DFT results

PbAuPr in P63/mmc by r2SCAN -> imaginary part of the interband dielectric function at 0.5 eV 28, imaginary part of the interband dielectric function at 0.75 eV 63, imaginary part of the interband dielectric function at 1 eV 42, imaginary part of the interband dielectric function at 1.25 eV 33, imaginary part of the interband dielectric function at 1.5 eV 29, imaginary part of the interband dielectric function at 2 eV 16
Ga2ZnAuRh4 in P4/mmm by r2SCAN -> imaginary part of the interband dielectric function at 3 eV 11, imaginary part of the interband dielectric function at 5 eV 6.2
SnAg6Mg2 in C2/m by r2SCAN -> imaginary part of the interband dielectric function at 0.5 eV 76, imaginary part of the interband dielectric function at 0.75 eV 58, imaginary part of the interband dielectric function at 1 eV 38, imaginary part of the interband dielectric function at 1.25 eV 32, imaginary part of the interband dielectric function at 1.5 eV 22, imaginary part of the interband dielectric function at 2 eV 19
Ir3CaSi7 in R-3c by r2SCAN -> imaginary part of the interband dielectric function at 3 eV 18, imaginary part of the interband dielectric function at 5 eV 17
Zn2Zr2Hf in P4/mbm by r2SCAN -> imaginary part of the interband dielectric function at 3 eV 10, imaginary part of the interband dielectric function at 5 eV 8.8
Zr6BAs2 in P-62m by r2SCAN -> imaginary part of the interband dielectric function at 3 eV 11, imaginary part of the interband dielectric function at 5 eV 10
GaCuPtTi in F-43m by r2SCAN -> imaginary part of the interband dielectric function at 3 eV 21, imaginary part of the interband dielectric function at 5 eV 12
Nb2B3 in Cmcm by r2SCAN -> imaginary part of the interband dielectric function at 0.5 eV 89, imaginary part of the interband dielectric function at 0.75 eV 64, imaginary part of the interband dielectric function at 1 eV 42, imaginary part of the interband dielectric function at 1.25 eV 27, imaginary part of the interband dielectric function at 1.5 eV 23, imaginary part of the interband dielectric function at 2 eV 18
SnMgSr in P63mc by r2SCAN -> imaginary part of the interband dielectric function at 3 eV 14, imaginary part of the interband dielectric function at 5 eV 4.3
PdSbTe4 in P2/m by r2SCAN+rVV10 -> imaginary part of the interband dielectric function at 0.5 eV 105, imaginary part of the interband dielectric function at 0.75 eV 71, imaginary part of the interband dielectric function at 1 eV 60, imaginary part of the interband dielectric function at 1.25 eV 55, imaginary part of the interband dielectric function at 1.5 eV 38, imaginary part of the interband dielectric function at 2 eV 16
ScPd3Pt in C2/m by r2SCAN -> imaginary part of the interband dielectric function at 3 eV 16, imaginary part of the interband dielectric function at 5 eV 7.5
Zr2Fe3Cu in P63/mmc by r2SCAN -> imaginary part of the interband dielectric function at 3 eV 16, imaginary part of the interband dielectric function at 5 eV 9.6
Al4Cu2Sc3 in C2/m by r2SCAN -> imaginary part of the interband dielectric function at 0.5 eV 76, imaginary part of the interband dielectric function at 0.75 eV 38, imaginary part of the interband dielectric function at 1 eV 29, imaginary part of the interband dielectric function at 1.25 eV 27, imaginary part of the interband dielectric function at 1.5 eV 19, imaginary part of the interband dielectric function at 2 eV 12
PtTi2ZrN in P4/mmm by r2SCAN -> imaginary part of the interband dielectric function at 3 eV 12, imaginary part of the interband dielectric function at 5 eV 8.2
Y2Ru5Al9 in I4/mmm by r2SCAN -> imaginary part of the interband dielectric function at 3 eV 13, imaginary part of the interband dielectric function at 5 eV 11
Zn5Ag2Pd in I4/mmm by r2SCAN -> imaginary part of the interband dielectric function at 0.5 eV 62, imaginary part of the interband dielectric function at 0.75 eV 30, imaginary part of the interband dielectric function at 1 eV 17, imaginary part of the interband dielectric function at 1.25 eV 9.5, imaginary part of the interband dielectric function at 1.5 eV 7.7, imaginary part of the interband dielectric function at 2 eV 11
Y2Ir3PtAl4 in P-4m2 by r2SCAN -> imaginary part of the interband dielectric function at 3 eV 13, imaginary part of the interband dielectric function at 5 eV 6.5
Ga5CuCa6 in Cmmm by r2SCAN -> imaginary part of the interband dielectric function at 0.5 eV 52, imaginary part of the interband dielectric function at 0.75 eV 25, imaginary part of the interband dielectric function at 1 eV 15, imaginary part of the interband dielectric function at 1.25 eV 14, imaginary part of the interband dielectric function at 1.5 eV 13, imaginary part of the interband dielectric function at 2 eV 11
MgPt2Cu in P4/mmm by r2SCAN -> imaginary part of the interband dielectric function at 0.5 eV 33, imaginary part of the interband dielectric function at 0.75 eV 34, imaginary part of the interband dielectric function at 1 eV 27, imaginary part of the interband dielectric function at 1.25 eV 23, imaginary part of the interband dielectric function at 1.5 eV 17, imaginary part of the interband dielectric function at 2 eV 18
YGaSn2 in P4/mmm by r2SCAN -> imaginary part of the interband dielectric function at 3 eV 13, imaginary part of the interband dielectric function at 5 eV 6.9
BaK3Cs4Cl8 in R-3m by r2SCAN+rVV10 -> imaginary part of the interband dielectric function at 3 eV 0.04, imaginary part of the interband dielectric function at 5 eV 0.03
YBa2Se3 in P-3m1 by r2SCAN+rVV10 -> imaginary part of the interband dielectric function at 0.5 eV 21, imaginary part of the interband dielectric function at 0.75 eV 12, imaginary part of the interband dielectric function at 1 eV 3.5, imaginary part of the interband dielectric function at 1.25 eV 1.8, imaginary part of the interband dielectric function at 1.5 eV 1.1, imaginary part of the interband dielectric function at 2 eV 0.43
ZnAgHf2 in P4mm by r2SCAN -> imaginary part of the interband dielectric function at 3 eV 18, imaginary part of the interband dielectric function at 5 eV 7.5
Ni5Si3 in I4cm by r2SCAN -> imaginary part of the interband dielectric function at 0.5 eV 61, imaginary part of the interband dielectric function at 0.75 eV 34, imaginary part of the interband dielectric function at 1 eV 27, imaginary part of the interband dielectric function at 1.25 eV 24, imaginary part of the interband dielectric function at 1.5 eV 27, imaginary part of the interband dielectric function at 2 eV 20